Computed values

formula & space group & case & theory & Néel point from a spin-model fit to magnetic orders [K] \\
\hline
F$_{7}$FeTc & P-1 & transition: Néel & r²SCAN+U fit to orders, Monte Carlo & 210 \\
Ba2Fe2O5 & Pmma & transition: Néel & r²SCAN+U fit to orders, Monte Carlo & 588 \\